Within rSCAN, Al₂Pd₂Mg (space group P1̄) is found to have a DOS within ~0.4 eV of E_F of 0.346 states/eV per atom.
Within r2SCAN+rVV10, W at the Nb position in Ru₃Nb₂Ca (space group P4/mmm) (1 out of 8) is found to have a DOS within ~0.4 eV of E_F of 0.775 states/eV per atom.
Within r2SCAN+rVV10, a neutral vanadium vacancy defect in V₂PdS₂Se₄ (space group C2/m) (27-atom supercell) is found to have a DOS within ~0.4 eV of E_F of 0.251 states/eV per atom.
TiHf₂N (space group Immm) was studied in DFT (r2SCAN), where its DOS within ~0.4 eV of E_F equals 0.559 states/eV per atom.